Calculations on a hexagonal TaB2(0001)/olivine-type BeAl2O4(100) junction, coincidence cell 2 with r2SCAN+rVV10 (remark: this method failed a lab check: work of separation) yield a work of interfacial separation of 2.28 J m⁻².
With r2SCAN+rVV10 with HSE06 band edges, we obtain for P42/mnm MgF2(101) on P212121 BaSiO3(001) a valence band step from the substrate to the film of -2.10 eV and a conduction band step from the substrate to the film of 1.07 eV.
With r2SCAN, we obtain for Y2Fe2C3 [C2/m] a computed Eg of 0.00 eV.
With r2SCAN+rVV10, we obtain for Fd-3m Si(110) on R-3m RbPrSe2(10-14) a work of interfacial separation of 0.715 J m⁻², a shortest nearest-neighbour distance across the interface of 2.36 Å and an interfacial dipole energy of 1.50 eV.
With r2SCAN+rVV10, we obtain for P3121 BeF2(10-11) on F-43m GaAs(110) a work of interfacial separation of 0.316 J m⁻², a shortest nearest-neighbour distance across the interface of 2.15 Å and an interfacial dipole energy of 0.316 eV.
Calculations on a hexagonal La(0001)/orthorhombic Ca2SnO4(010) junction with r2SCAN+rVV10 yield a shortest nearest-neighbour distance across the interface of 2.28 Å and an interfacial dipole energy of -0.254 eV.
With r2SCAN+rVV10, we obtain for a SiC(100) (F-43m)/tetragonal Ba2OTe(001) junction a work of interfacial separation of 1.05 J m⁻², a shortest nearest-neighbour distance across the interface of 2.55 Å and an interfacial dipole energy of 2.28 eV.
Calculations on a bcc Li(100)/cubic LaNi2(100) junction, coincidence cell 4 with r2SCAN+rVV10 yield a work of interfacial separation of 1.51 J m⁻², a shortest nearest-neighbour distance across the interface of 2.43 Å and a contact potential across the interface of -0.551 eV.